Computed values

Brittle cleavage along a (111) sheet of W solutes occupying Rh lattice sites in metallic rhodium (Rh) [No. 225] (4.0 W per nm² or 1 per 4 primitive cells of the plane, neutral cell, cut between atomic planes 2.19 Å apart) was studied in r2SCAN (remark: this method missed its lab check; r2SCAN probably overstates the clean faces' magnetism), where its change in relaxed cleavage energy per tungsten atom (energy of segregation from the crystal to the cleaved surface, negative means embrittlement) equals 0.59 eV and its relative change in relaxed work of separation with respect to the pure crystal equals 8.4 %.
Within HSE06 at r2SCAN's lattice, a V(C)-Hᵢ pair in β-silicon carbide (3C polytype, charge +3, nearly C3v symmetry) (remark: the H fills the vacancy) is found to have a d_min(H–Si) at the defect of 1.789 Å.
a single Hf adatom at a B step (with a triangular microfacet) of Ag(111) was studied in r2SCAN+rVV10 (remark: this method missed its lab check on barriers; a lower route may have been missed; the adatom is metastable, as it's lower once it enters or rearranges the surface), where its terrace hopping barrier, upper terrace equals 0.050 eV, its activation energy for adatom hopping along the foot of the step equals 0.366 eV, its energy barrier for an adatom at the upper step edge to hop down to the lower terrace equals 0.776 eV, its Schwoebel barrier for hopping over the step edge (descent saddle less terrace saddle) equals 0.726 eV, its descent saddle-point energy for the exchange mechanism, relative to the upper-edge adsorption site equals 0.064 eV and its saddle-point energy for step descent by exchange relative to the terrace-diffusion saddle point equals 0.013 eV.
the aqueous half-reaction [TiOCl2(OH)(H2O)2]⁻ + H⁺ + e⁻ ⇌ [TiCl2(OH)2(H2O)2]⁻ was studied in r2SCAN-D4/SMD//B3LYP-D4 with 12 explicit outer waters (remark: the method's mean absolute error on like measurements is 0.30 V), where its standard reduction potential vs. SHE equals -0.60 V.
Cᵢ in nickel disilicide (NiSi₂) [No. 225] (most stable site, C next to 3 Si and 1 Ni, C taken from CH4 with release of H2) was studied in RPBE on rescaled r2SCAN geometries (remark: not checked against measurements), where its solution energy without ZPE correction equals 4.63 eV and its zero-point-corrected dissolution energy (zero-point term from r²SCAN) equals 4.11 eV.
A Mg(B)-S(N) pair in cubic boron nitride (charge 0, atom: Mg with 6 N at 1.79 to 2.44 Å, 1 S at 2.16 Å and 3 B at 2.16 Å, part of the defect) was studied in r2SCAN ΔSCF (remark: such values missed their lab check, which had only other elements; the frozen core may make Mg's shifts 10 to 20% too large), where its Mg 2p core-level binding energy shift relative to substitutional Mg on the B site in charge state -1 equals 1.26 eV, its initial-state component of the Mg 2p XPS chemical shift, referenced to magnesium substituting for boron in the -1 charge state equals 1.35 eV and its final-state contribution to the Mg 2p core-level shift relative to Mg on the B site in charge state -1 equals -0.09 eV.
Within r2SCAN, an O atom (neighbours Zn at 1.94 Å (which has 3 O), Ga at 1.95 Å (4 O), Zn at 2.02 Å (4 O), Zn at 2.14 Å (5 O); 3.47 Å from the defect) at an O vacancy (charge +2; the missing O was bonded to 1 Ga and 3 Zn; nearest metals Zn at 2.3 Å, Zn at 2.4 Å, Zn at 2.7 Å, Ga at 3.0 Å and Ga at 3.5 Å) in amorphous Ga-Zn oxide (Ga:Zn = 1:2) (remark: such values missed their lab check; a learned potential made the glass) is found to have a ¹⁷O NMR quadrupolar coupling parameter C_Q of 3.32 MHz and an electric field gradient asymmetry parameter of 0.24.
Within RPBE//r2SCAN+rVV10, the reaction N-H* + GeMe4 → N-GeMe3* + CH4 (first ligand exchange) on (0001)-oriented beta-Si₃N₄ with surface concentrations of 6.0 NH₂/nm2 and 6.0 NH/nm2 (1.50 nm² cell) (remark: r2SCAN+rVV10 missed its lab check on barriers) is found to have an energy barrier relative to the adsorbed reactants of 2.98 eV, a ΔE‡ relative to separated reactants of 3.26 eV, a reverse activation barrier Ea,r with respect to the adsorbed products of 3.05 eV and a largest energy rise from any state to any later state along the reaction coordinate, including product desorption of 3.26 eV.
Within HSE06, Ca on Hf's site next to Nb on Hf's site in monoclinic HfO2 [P21/c] (charge -2, spin 1/2, about C1 symmetry, nucleus: Hf with 7 O at 2.06 to 2.26 Å, 3.44 Å from the atom with the most spin) (remark: hardly checked against measurements for such a metal; the isotropic part lacks core polarization) is found to have a smallest-magnitude principal value of the ¹⁷⁷Hf hyperfine tensor of 7.58 MHz, a principal component of A(¹⁷⁷Hf) with the second-largest magnitude of 7.95 MHz and a ¹⁷⁷Hf principal hyperfine coupling constant (largest in magnitude) of 8.24 MHz.
amorphous indium germanium oxide (In:Ge = 5:1 in atomic ratio) with interstitial hydrogen (155-atom sample no. 6) was studied in HSE06 + transition-state theory with r2SCAN prefactors (remark: a learned potential made the glass; the activation energy is too high, to judge by measurements on In-Ga-Zn oxides), where its activation energy of diffusion for the defect in the +1 charge state, 100–400 °C equals 1.00 eV and its base-10 logarithm of the diffusivity prefactor D0 in cm²/s in the +1 charge state, 100–400 °C equals -2.2.
Within ωB97M-V/SMD//B3LYP-D4, the aqueous acid-hydrolysis intermediate for Si-O bond cleavage in the SiO₂ cluster model SiF₃-OSiH₃ with H₃O⁺ (no further explicit waters, etchant at 1 mol/L, associative path; at this point: adduct) is found to have a Wiberg bond index of the Si–O bond to the leaving group of 0.46, a q_IAO(central Si) of 2.10 e and a net atomic charge of the leaving O from IAO population analysis of -0.80 e.
The etch step (*O)2SiCl2 + HCl(g) + H2O(g) → (*O)SiCl3 + *OH + H2O(g) (HCl breaking the Si-O back bond, with H2O as the proton's relay) on α-quartz SiO2(0001) with 9.7 geminal silanols per nm² (1.44 nm² cell) was studied in r2SCAN+rVV10 (remark: this method missed its lab check on barriers; a lower path may exist), where its E(TS) − E(separated reactants) equals 1.04 eV and its reverse activation barrier with respect to the adsorbed final state equals 1.16 eV.
Sc on Ga's site next to a vacancy of N in wurtzite GaN [P63mc] (in its lowest form at each charge) was studied in HSE06 (remark: the spin is unsure; not checked against measurements), where its (1−/0) thermodynamic transition level above the valence band edge equals 3.12 eV, its dε(0/-1)/dP, referenced to the VBM equals 7 meV/GPa and its pressure coefficient of the (0/-1) transition level relative to the conduction band, as depth below the CBM equals 31 meV/GPa.
Within optB88-vdW//rev-vdW-DF2, *Mo(N(CH₃)₂)4 → *Mo(CH₃NCH₂)(N(CH₃)₂)3 + *H over Zn/Mo(110) (Zn precoverage 14.3 atoms/nm²) (1.75 nm² cell) (remark: the same calculation in rev-vdW-DF2 missed its lab check on clean surfaces' barriers; the barrier may be too high, as the path starts above the reactants' lowest state) is found to have an activation energy (Ea) relative to the adsorbed reactant state of 1.45 eV and an ETS − E(gas-phase reactant) of 0.31 eV.
Within TASK on r2SCAN geometries, cubic BN (F-43m) with O on 6.25% of the N sites (5.3×10²¹ cm⁻³) (periodic array of neutral dopants, at the undoped r2SCAN lattice, no spin-orbit coupling) (remark: not checked against measurements) is found to have a ΔE_VBM (doped minus undoped, host cores aligned) of -0.253 eV, an unfolded weight at the valence band edge Ev of 97 %, a fraction of the valence band edge state on oxygen of 3.7 %, a doping-induced conduction band edge shift (aligned at the host cores) of -0.227 eV, a spectral weight retained by the conduction band edge of 98 % and a projection of the CBM state onto O of 3.1 %.
the reaction NH3* → NH2* + H* on Ru(10-15) precovered with 1.8 PhEt per nm² (1.69 nm² cell, PhEt: ethylbenzene) was studied in harmonic transition-state theory on optB88-vdW//rev-vdW-DF2 (remark: the same calculation in rev-vdW-DF2 missed its lab check on clean surfaces' barriers; any barrier to entering the layer is left out), where its log10(reaction probability per collision from the gas) at 300 °C, site blocking by the layer ignored equals -2.0.
Within RPBE, the W monomer on Ta(110) with a quarter of the first-layer atoms replaced by Ru (remark: not checked against measurements; the added element's arrangement is assumed) is found to have a hopping diffusion barrier E_hop along the lowest-barrier direction of 1.561 eV and an activation barrier for atomic exchange between the adatom and the surface layer of 1.041 eV.
Within optB86b-vdW on r2SCAN geometries, Ti(Mo) in molybdenum monocarbide (MoC) [No. 187] (rich limits set by the pure elements or spontaneous vacancies, ignoring other compounds) (remark: not checked against measurements) is found to have a solution energy of Ti under Mo-rich conditions, relative to bulk Ti of 0.01 eV and a solution energy of Ti under C-rich conditions, relative to bulk Ti of -0.44 eV.
Within r2SCAN on r2SCAN+rVV10 geometries, a Pca2_1 Hf₀.₅Zr₀.₅O₂ (111) slab in vacuum (6 cation layers) (polar axis c, Hf and Zr in alternate planes, with 1 × (OH⁻ added on the positive face and H⁺ added on the negative face), doped with 2 N for O and 1 O vacancy per 45 Å² cell, dopants in the outermost cation layer at the polarization's positive face) (remark: not checked against measurements; includes a lasting rearrangement of the host; sensitive to the arrangement of H) is found to have a doping-induced change in the vacuum level difference (positive polar surface minus negative polar surface) of -0.30 eV.
An ordered monolayer of the carboxylic acid C7H6O2 (R-COOH → RCOO* + ½ H2, R = phenyl) on clean ZrN(100) surface (4.77 molecules per nm², 2 per cell) was studied in rev-vdW-DF2, where its average number of molecule–surface bonds equals 2 per molecule and its average O–Zr bond length (molecule–surface) equals 2.19 Å.
Nb(Zr) in monoclinic zirconium oxide (charge 0, spin 1/2, about C1 symmetry, nucleus: Nb with 7 O at 2.00 to 2.27 Å, part of the defect and with the most spin) was studied in r2SCAN on HSE06 geometries (remark: transition-metal guests' couplings missed their lab check; much of the isotropic part may be the PAW potential's error; the PAW potential put a test molecule's isotropic part far off; the orbital term is left out, and may be large; in a test radical the isotropic part was over 25% off the all-electron value), where its A_iso(⁹³Nb) equals -262 MHz.
A Mo atom (in F5Mo; bonded to 5 F, and to O of the surface) of reacted MoF6 (split into F5MoO (with O from the slab, on La) and F (on La)) on unfunctionalized (0001) face of hexagonal La₂O₃ (coverage 0.83 per nm²) was studied in r2SCAN ΔSCF on r2SCAN+rVV10 geometries (remark: not checked against measurements; other products may be lower; less sure for a transition metal in a compound), where its Mo 3d5/2 CLS in the initial-state approximation, relative to Mo bonded to 6 F in an isolated MoF₆ molecule equals -2.10 eV.
Within rev-vdW-DF2, the reaction TiCl4* → TiCl3* + Cl* on Al-terminated γ-TiAl(110) precovered with 6.6 C2H5 per nm² (1.37 nm² cell) (remark: this method missed its lab check on clean surfaces' barriers; the surface itself rearranges; the program warned about an electronic state; an adsorbed state may be short-lived; the saddle has no imaginary mode on a rigid slab; the layer rearranges into a higher form than its reference, and a lower one may exist; may include a further rebuilding of the surface) is found to have an activation energy (Ea) relative to the adsorbed reactant state of 1.76 eV.
The reaction Mg(acnac)2* → Mg vacancy + Mg(acnac)2(g) (acnac = 4-iminopent-2-en-2-olate) at a top Mg atom (originally bonded to 5 Cl) on (10-14)-oriented MgCl₂ surface (1.56 nm² cell) was studied in rev-vdW-DF2//r2SCAN+rVV10 (remark: not checked against measurements), where its desorption energy (E_des) of the etch product equals 2.28 eV.
An O atom (bonded to 2 In and 1 Ga; 2.59 Å from the defect) at an O vacancy holding one H (charge -1; as H on metal; the missing O was bonded to 1 In and 2 Ga; nearest metals In at 1.7 Å, Ga at 1.9 Å, Ga at 2.4 Å, In at 3.2 Å and Ga at 3.4 Å) in amorphous In-Ga-O with In:Ga = 2:1 was studied in LAK on r2SCAN geometries (remark: such values missed their lab check; a learned potential made the glass; it may ionize in a larger cell; metals trap two of the electrons, and in HSE06 such forms are almost never as stable as charge +1), where its ¹⁷O NMR quadrupolar coupling parameter C_Q equals 4.89 MHz.
Ta on Si's site in Ni2Si [Pnma] was studied in r2SCAN (remark: not checked against measurements), where its solution energy of Ta relative to bulk Ta and bulk Si equals 1.66 eV.
Within r2SCAN, Mo(Ti) in tetragonal strontium titanium oxide [No. 140] (charge +2, atom: Ti with 6 O at 1.93 to 1.98 Å, 5.5 Å from the defect) is found to have a Ti Bader charge q (ground state) of 2.30 e and a change in Ti Bader charge relative to the perfect crystal of 0.01 e.
Within PBE0-D3(BJ)//ωB97X-D3(BJ), the gas-phase ligand exchange SiHCl3 + Si(CH3)3(N(CH3)2) → SiCl3N(CH3)2 + SiH(CH3)3 (remark: not checked against measurements) is found to have an activation enthalpy at 298 K relative to the separated reactants on the singlet surface of 88.2 kJ mol⁻¹.
Within HSE06 on r2SCAN geometries, an O atom (bonded to 2 In and 1 Ga; 3.62 Å from the defect) at interstitial H (charge -1; as a hydroxyl; nearest metals Zn at 2.4 Å, In at 2.7 Å, In at 3.1 Å, Ga at 3.1 Å and Ga at 3.2 Å) in a-InGaZnO (In:Ga:Zn = 4:1:1) (remark: such values missed their lab check; a learned potential made the glass; it may ionize in a larger cell; metals trap two of the electrons, and in HSE06 such forms are almost never as stable as charge +1; includes a lasting rearrangement of the glass) is found to have a ¹⁷O NMR quadrupolar coupling parameter C_Q of 4.45 MHz.
A Ga atom (bonded to 4 O; 2.97 Å from the defect) at interstitial H (charge -1; as H on metal; nearest metals Ga at 1.5 Å, Ga at 2.5 Å, Ga at 2.8 Å, Ga at 3.0 Å and Ga at 3.1 Å) in amorphous Ga-Zn-O with Ga:Zn = 2:1 was studied in HSE06 on r2SCAN geometries (remark: such values missed their lab check; a learned potential made the glass; usually not the lowest form at this charge), where its ⁷¹Ga quadrupolar coupling constant C_Q equals -21.0 MHz.
TaF* dissociation to Ta* + F* on Si-terminated TaSi₂(10-12) at a preadsorbed Cl density of 3.9 nm⁻² (1.53 nm² cell) was studied in r2SCAN+rVV10//rev-vdW-DF2 (remark: the same calculation in rev-vdW-DF2 missed its lab check on clean surfaces' barriers), where its activation energy (Ea) relative to the adsorbed reactant state equals 1.34 eV and its coverage-induced shift of the transition-state energy from its clean-surface value, both relative to the gas phase equals 0.18 eV.
the isolated Nb adatom on Pd(111) at an A step (square microfacet) was studied in transition-state theory on RPBE with PBEsol's prefactor (remark: the same calculation in r2SCAN+rVV10 missed its lab check on barriers; the adatom is metastable, as it's lower once it enters or rearranges the surface; the program warned about an electronic state; the slab's magnetism may be an artefact; the prefactor is assumed, and may be tenfold off; only a scale, as the barrier is under 3 kT), where its terrace hopping rate per path at 250 °C equals 4.3e+11 s⁻¹ and its terrace hopping rate per path at 400 °C equals 7.1e+11 s⁻¹.